First-principles data

MgAl4O7 (C2/c), V(Mg)^{0}, simulation box of 48 atoms by DFT (PBEsol) -> total magnetic moment per cell 2 μB, maximum site-projected spin moment 0.378 μB
Ti5MoCu2(100) slab (I4/mmm), 6.7 Å thick film by HSE06 hybrid DFT -> E_vac − E_F 4.23 eV
TlCuHfS3(110) slab (Cmcm), 7.1 Å thick film by vdW-DF3-opt2 -> ionization potential (IP) 5.23 eV
Ba3ScZr2O9 (P-3m1), Ca(Ba) (site 2 of 2), 1 in every 6 substituted by r2SCAN+SOC -> ΔE_sub 0.75 eV
MgYPd4Sn2 (R-3m) by r2SCAN meta-GGA -> DOS within ~0.2 eV of E_F 0.387 states/eV per atom
Pu2Ni2Sn(100) slab (P4/mbm), 3.5 Å thick film by DFT (PBEsol) (remark: not the ground state) -> DOS within ~0.2 eV of E_F 4.229 states/eV per atom, spin polarisation in the vicinity of the Fermi level 87.31 %, maximum site-projected spin moment 4.826 μB
KAg3Te2 (C2/m), (110) surface, 8.6 Å film by TM -> ionization potential (IP) 4.07 eV
Sr2Zn4GaSn3 (P-4m2) by r2SCAN meta-GGA -> DOS within ~0.4 eV of E_F 0.245 states/eV per atom
Ni6InSb (P4/mmm), Mn(Ni) (next to 4 In and 8 Ni), 1 in every 24 substituted by DFT (PBEsol) -> DOS within ~0.4 eV of E_F 0.668 states/eV per atom, spin polarisation in the vicinity of the Fermi level -8.66 %, total magnetic moment per cell 4.566 μB, maximum site-projected spin moment 3.397 μB
Mg2ScZn (F-43m), V(Mg)^{0} (next to 4 Mg and 4 Sc), 32-atom host supercell, chemical potentials taken from the elemental phases by r2SCAN+D3(BJ) -> E_form -0.03 eV
CaPdAg (Imma) by r2SCAN meta-GGA -> DOS within ~0.4 eV of E_F 0.337 states/eV per atom, G_Hill 33.09 GPa, aggregate Young's modulus Y (VRH) 87.59 GPa, VRH Poisson's ratio 0.324, longitudinal acoustic velocity (polycrystalline average) 4.260 km s⁻¹, v_t (polycrystal) 2.175 km s⁻¹
Au4AgCu2Sn5 (P3m1), V(Au)^{0} (site 2 of 4), simulation box of 36 atoms by HISS -> DOS within ~0.4 eV of E_F 0.315 states/eV per atom
Mn2CoZn(110) slab (F-43m), 8.0 Å thick film by MACE-MPA-0 (machine-learned potential) -> E_surf 1.60 J/m²
AgGaTeSe (I212121) by N12 -> E_mix (ref. AgGaTe2 and AgGaSe2, both P-4m2) 7.818 meV atom⁻¹
Pt12AgZn3 (P4/mmm) by MS0 -> DOS within ~0.4 eV of E_F 0.740 states/eV per atom
SrAl, (11-20) slab, thickness ≈ 9 Å by DFT-LDA -> E_vac − E_F 3.35 eV
WSi(100) slab (P4/nmm), 11.0 Å thick film by r2SCAN meta-GGA -> E_surf 3.24 J/m²
ZnAl5S8 (I-4m2), Zn(S)^{0} (next to 3 Al and 1 Zn), 28-atom host supercell, chemical potentials taken from the elemental phases by r2SCAN+D4 (remark: doubtful: it includes the strain energy of another functional's geometry) -> E_form 4.61 eV
KNa2VO4 (I-42m) by PET-OMat-S+D3(BJ) (machine-learned potential) (remark: without LO-TO splitting) -> maximum zone-center phonon frequency (no LO-TO splitting) 793 1/cm
Rb2In3 (I4/mmm) by HSE06 hybrid DFT -> theoretical energy band gap 0.45 eV
RbMgSb(100) slab (P4/nmm), 17.0 Å thick film by HSEsol+SOC (remark: doubtful: it includes the strain energy of another functional's geometry) -> E_surf 0.45 J/m²
ScHfSb (P4/nmm), Sn(Sb), 1 in every 8 substituted by optB88-vdW -> DOS within ~0.4 eV of E_F 0.816 states/eV per atom
Ba4BiI5 (Immm) by DD-RSH-CAM -> theoretical widest gap in the density of states around E_F 2.382 eV, theoretical ε(lowest unoccupied) − ε(highest occupied) 2.382 eV
CdHg3ZnTe5(11-20) slab (R3m), 6.8 Å thick film by BEEF-vdW (remark: doubtful: it includes the strain energy of another functional's geometry) -> E_surf 0.19 J/m²